DFT results

WC run on SnSe, sheet, +1.5% biaxial strain in its plane finished: E_vac − E_VBM = 4.4 eV
DFT (PBEsol) run on Mo₂Al₂C in P6₃/mmc finished: volume per atom = 14 Å^3/atom
HSE06+D3(BJ) run on C50H60N4S2 in P-1, at 4 GPa (remark: doubtful: the cell isn't fully relaxed; without LO-TO splitting) finished: highest Γ-point phonon frequency = 3271 1/cm
DFT (PBEsol) run on RuNi₃Al₄ in P4/mmm finished: electronic DOS in a window of about ±0.2 eV centered on the Fermi energy = 0.357 states/eV per atom, Hill-averaged shear modulus GH = 97.18 GPa, Young's modulus E in the Hill approximation = 248.1 GPa, C11 = 273.4 GPa, C12 = 134.7 GPa, C13 = 145.8 GPa